Computed values

When BaPbTe2 [R-3m] is calculated with DFT (LDA), the electron band mass is 0.19 m_e.
We ran mBEEF on Mg2HgZnSe4 [I-42m] and found that its electron band mass is 0.17 m_e.
We ran DFT-PBEsol on Mg3Zn2S4Te [P1] and found that its electron band mass is 0.20 m_e.
When Cs2MgCdAs2 [P-4m2] is calculated with BEEF-vdW, the electron band mass is 0.12 m_e.
When CsLiSnBr6 [P312] is calculated with DFT-PBEsol, the electron band mass is 0.77 m_e.
When Pb3Zn2Te5 [I-4m2] is calculated with DFT-r2SCAN, the electron band mass is 1.17 m_e.
When TlHSnF6 [P1] is calculated with DFT-r2SCAN, the electron band mass is 0.78 m_e.
We ran rVV10 on CaMgSbCl [R-3m] and found that its electron band mass is 0.35 m_e.
We ran DFT-PBEsol on K2ZrWO6 [Fm-3m] (remark: doubtful) and found that its electron band mass is 0.44 m_e.
When Ge3S5Se [R3] is calculated with r2SCAN+rVV10, the electron band mass is 0.35 m_e.
We ran DFT (LDA) on Mg3Cd2HgTe6 [P3m1] and found that its electron band mass is 0.08 m_e.
When BeCu2Br2Cl2 [Fmm2] is calculated with DFT-r2SCAN, the electron band mass is 0.33 m_e.
When CsNaGe2H6 [Pm] is calculated with TASK, the electron band mass is 1.04 m_e.
We ran BEEF-vdW on TlRbSe [F-43m] and found that its electron band mass is 0.62 m_e.
When RaMg2S2O [Immm] is calculated with DFT-PBEsol (remark: doubtful), the electron band mass is 0.27 m_e.
When Ag3NbS3Se [R3m] is calculated with rMS-RPBEl, the electron band mass is 1.40 m_e.
When BaHN [I4mm] is calculated with optB88-vdW, the electron band mass is 0.31 m_e.
We ran mBJ on SrPbWMoO8 [I-4] and found that its electron band mass is 1.94 m_e.
When Li2TlAsBr6 [R-3] is calculated with DFT-HSE06, the electron band mass is 0.62 m_e.
We ran DFT-PBEsol on CaAu2GeS2Se2 [C2] and found that its electron band mass is 0.31 m_e.
When SrMgTi2N4 [P4mm] is calculated with DFT-PBEsol (remark: doubtful), the electron band mass is 0.23 m_e.
When K2MgZn2Se4 [C2/m] is calculated with r2SCAN-L, the electron band mass is 0.23 m_e.
We ran LAK on HfZrRh2P2 [R3m] and found that its electron band mass is 0.36 m_e.
We ran AM05+SOC on FrScS2 [P6_3/mmc] and found that its electron band mass is 0.53 m_e.